aqueous conversion of [Hg(SO4)(H2O)5] (octahedral, singlet, ligand bound by 1 sulfuryl O) to [Hg(SO4)(H2O)4] (trigonal bipyramidal, singlet, ligand bound by 1 sulfuryl O), balanced by liquid water; ligand, in any protonation state: sulfate by ωB97M-V/SMD//B3LYP-D4 with no outer waters (remark: not checked against measurements) → standard Gibbs energy change at 25 °C 3.0 kJ/mol
polar orthorhombic (Pca21) ZrO2 with Ce on 6.25% of the cation sites, (001) film at +1% biaxial strain, one quasi-random Zr30Ce2O64 cell, single domain, axis 1 the long one and 3 along the polarization as counted from fluorite by r2SCAN (remark: not checked against measurements) → elastic constant C44 80 GPa, elastic constant C55 68 GPa, elastic constant C66 101 GPa
SiI3OC(CH3)(CHC(CH3)(O)) adsorbed on Ru/Si-terminated CsCl-type RuSi(110) by optB88-vdW//rev-vdW-DF2 (remark: the same calculation in rev-vdW-DF2 missed its lab check; a lower, chelated state may have been missed) → adsorption energy (negative if bound) -1.74 eV, formation energy (against CH4(g), H2O(g), SiH4(g), HI(g) and H2(g)) 0.95 eV
ligand substitution [Zr(OH)<sub>2</sub>(H<sub>2</sub>O)<sub>6</sub>]²⁺ + C<sub>2</sub>H<sub>8</sub>O<sub>7</sub>P<sub>2</sub> ⇄ [Zr(C<sub>2</sub>H<sub>6</sub>O<sub>7</sub>P<sub>2</sub>)(H<sub>2</sub>O)<sub>6</sub>]²⁺ + 2 H<sub>2</sub>O in aqueous medium, ligand, in any protonation state: 1-hydroxyethane-1,1-diphosphonate by PBE0-D3(BJ)/SMD//B3LYP-D4 with 12 explicit outer waters (remark: not checked against measurements, and ωB97M-V/SMD's mean absolute error on binding constants is 1.8 log units) → log10 of the equilibrium constant at 25 °C 8.2
BaTiO<sub>3</sub>(001) thin-film capacitor (polar tetragonal P4mm phase) with VN(001) electrodes at zero bias (short circuit), 17 cation planes thick, ending in TiO2, rock-salt VN strained to fit the film, abrupt single-domain model, at the interface that the polarization points away from by r2SCAN+rVV10 (remark: not checked against measurements) → areal density of contacts from the film's O to the electrode's V 12.7 per nm², shortest length of contacts from the film's O to the electrode's V 2.03 Å, mean length of contacts from the film's O to the electrode's V 2.03 Å, areal density of contacts from the film's Ti to the electrode's N 6.4 per nm², shortest length of contacts from the film's Ti to the electrode's N 2.08 Å, mean length of contacts from the film's Ti to the electrode's N 2.08 Å
amorphous Al2O3 with 7.2 F per nm², Cl atom (in BCl2; bonded to B; Cl-B 1.84 Å) of reacted BCl3 (split into BCl2 (on O) and Cl (on Al)), coverage 0.90 per nm² by r2SCAN ΔSCF on r2SCAN+rVV10 geometries (remark: not checked against measurements; one small patch, and a learned potential made the glass; the surface is metastable, as it has a lower form; other products may be lower) → core-level Cl 2p3/2 binding-energy shift (relative to Cl bonded to B in gaseous BCl3) -0.84 eV, initial-state part of the Cl 2p3/2 shift (relative to Cl bonded to B in gaseous BCl3) 0.31 eV, final-state (screening) part of the Cl 2p3/2 shift (relative to Cl bonded to B in gaseous BCl3) -1.15 eV
Ir(111) + 1.0 O nm⁻² (terrace), etch step *Ir + *O → IrO(g) (the Ir is an adatom, and takes O from the terrace), 1.02 nm² supercell by transition-state theory on RPBE//r2SCAN+rVV10 (remark: not checked against measurements; a higher saddle may lie on the way; its electronic state is in doubt; the products lie above the transition state) → log10 of the rate constant of crossing the barrier in s⁻¹ (25 °C) 3.7, log10 of the rate constant of crossing the barrier in s⁻¹ (250 °C) 7.7, log10 of the rate constant of crossing the barrier in s⁻¹ (600 °C) 9.8
P42/nmc-phase HfO<sub>2</sub> whose cation sites are 6.25% Al and whose O sites are 1.56% vacant, the vacancies compensating the dopant, film constrained in plane to the (111) net of the polar phase, biaxially strained by -2%, own lowest-energy orientation, alloy modeled by one Hf<sub>30</sub>Al<sub>2</sub>O<sub>63</sub> SQS by LDA (remark: the same calculation in r2SCAN+rVV10 missed its lab check; the polar phase is strongly distorted; the tetragonal cell is distorted, and is tetragonal only on average) → energy relative to the polar Pca21 film 0.7 meV per formula unit
AlCl3 on AlN(10-10) capped by one F per surface Al and one H per surface N, non-dissociative adsorption, θ = 1.08 nm⁻² by RPBE-D3//r2SCAN+rVV10 (remark: not checked against measurements) → adsorption energy (against half a free Al2Cl6 molecule) -0.53 eV
non-crystalline SiO<sub>2</sub> with 4.1 surface OH groups per square nanometer, reaction O-H* + Ru(dmpd)2 → O-Ru(dmpd)* + Hdmpd (Ru(dmpd)2 = bis(2,4-dimethylpentadienyl)ruthenium), surface cell area 1.45 nm² by r2SCAN+rVV10 (remark: one patch of a glass that a learned potential made; the slab has a lower form) → length of the new Ru-O bond in the product 1.93 Å
low-density amorphous structure of InGaZnO<sub>4</sub> at 5.24 grams per cubic centimetre, Ga atom (bonded to 4 O; 3.70 Å from the defect) at interstitial H (charge +1; as a hydroxyl; nearest metals Zn at 2.6 Å, In at 2.6 Å, In at 2.7 Å, Zn at 2.9 Å and Zn at 3.1 Å) by HSE06 on r2SCAN geometries (remark: such values missed their lab check; a learned potential made the glass) → quadrupole coupling C_Q of ⁷¹Ga 20.0 MHz
gas-phase abstraction Ni(EtCp)2 + OH → Ni(cyclo[C(CHCH3)CHCHCHCH])(EtCp) + H2O by ωB97M-V//ωB97X-D3(BJ) (remark: this method missed its lab check on activation energies) → activation enthalpy at 298 K (from separated reactants, doublet path) -10.0 kJ/mol
polar orthorhombic (space group No. 29) HfO<sub>2</sub> with Sn on 6.25% of cation sites and uncompensated V_O on 1.56% of the O sublattice, zero external stress, single Hf<sub>30</sub>Sn<sub>2</sub>O<sub>63</sub> SQS cell, concerted ferroelectric switching by O migration across the cation layers via Pbcm by r2SCAN+rVV10 → mean travel of the anions relative to the cations 0.688 Å, effective charge of an anion over its travel -2.08 e
S_Ni in NiSi<sub>2</sub>(111) (Si-terminated, site depth 3.8 Å), sulfur relaxes away from the ideal site by rev-vdW-DF2 (remark: this method missed its lab check on pure metals) → substitution energy (S taken from gaseous H2S minus H2, Ni returned to ferromagnetic solid Ni) 3.64 eV
the reaction Ni(CO)3* → Ni(CO)2* + CO* on Al/Ni-terminated NiAl(110) precovered with 5.3 Al(CH3) per nm², 0.94 nm² cell by RPBE//rev-vdW-DF2 (remark: the barrier may be too low, as DFT didn't follow the whole path) → activation barrier from the adsorbed reactant 0.30 eV, reverse activation barrier from the separately adsorbed products 1.40 eV, energy of the transition state less that on the clean surface, both relative to the gas 0.95 eV
phosphosilicate glass with one P to eight Si (modelled as Si32P4O74), one Kr atom, at one cell's lowest site, centred 3.08 Å from the nearest atom of the undisturbed glass, closest contact Kr to O 3.18 Å by PBE0-D3(BJ) on r2SCAN+rVV10 geometries (remark: not checked against measurements; the glass is a bond-switching model) → solution energy (from the free gas, negative if bound) -0.22 eV
rutile TiO<sub>2</sub>/GeO<sub>2</sub> (100) superlattice, 5 cation layers alternating with 1, no applied stress, P2/m space group by LDA (remark: not checked against measurements) → calculated band gap 1.7 eV
Bi-for-In substitution in a freestanding monolayer of InSe by rev-vdW-DF2 → most stable charge with Fermi level in mid gap 0.00 e
bond scission of adsorbed CCCHO that gives CCCO* and H* on ruthenium (10-15) by optB88-vdW//rev-vdW-DF2 (remark: not checked against measurements) → reaction energy (each species adsorbed separately) -0.10 eV
diamond-cubic Ge (space group Fd-3m, #227), point defect Ni<sub>Ge</sub> by HSE06 (remark: an unsure finite-size correction; spin-orbit coupling matters here, and is left out; less sure for a partly filled d or f shell; this method missed its lab check) → transition level above valence band (0/-1) 0.14 eV, transition level below conduction band (0/-1) 0.62 eV; vs measured: Ge (Fd-3m): defect level above the valence band = 0.22 eV (for Ni, acceptor), defect level below the conduction band = 0.3 eV (for Ni, acceptor)
TiSi<sub>2</sub>O<sub>6</sub> glass, reaction Ti-O + H2O → Ti-OH + H-O of one molecule with one Ti-O bond, at one 1.81 Å bond picked as typical, with the attacked Ti bonded to 4 O, and the leaving O to 1 Si and 1 Ti at an angle of 155° to the bond, with the molecule beside it, before it reacts by r2SCAN+rVV10 (remark: a learned potential made the glass; other bonds change too) → Bader charge of the attacked Ti 2.36 e, Bader charge of the leaving O -1.38 e, Bader charge of the molecule's O -1.30 e, Bader charge of the transferred H 0.68 e
rutile polymorph of TiO<sub>2</sub>, monodomain I-4 phase under (001) epitaxial strain of +3%, referred to ideal rutile axes a ≤ b, fixed-strain response at 0 K by PBEsol (remark: the same calculation in r2SCAN+rVV10 missed its lab check; undoped rutile TiO2 comes out much too soft) → mean static permittivity 137, static permittivity normal to the film 212, static permittivity along a 99.0, static permittivity along b 99.0, static permittivity along c 212
ZrAl (space group Cmcm, #63), point defect N<sub>i</sub> by r2SCAN + defect scattering theory (remark: not checked against measurements) → residual resistivity in the dilute limit (averaged over directions) 15.0 μΩ cm per at.%, residual resistivity in the dilute limit (along a) 8.49 μΩ cm per at.%, residual resistivity in the dilute limit (along b) 20.2 μΩ cm per at.%, residual resistivity in the dilute limit (along c) 16.4 μΩ cm per at.%
bond scission of adsorbed CF<sub>2</sub>O that gives CF<sub>2</sub>* and O* on tungsten (110) by rev-vdW-DF2 (remark: not checked against measurements) → reaction energy (each species adsorbed separately) -1.19 eV